crystal & method & remark & reaction barrier measured from the adsorbed reactant [eV] \\
\hline
reaction Ru(C2H5)(Cp)* → Ru(C2H5)* + (Cp)* on Ru(0001) & rev-vdW-DF2 & this method missed its lab check & 0.38 \\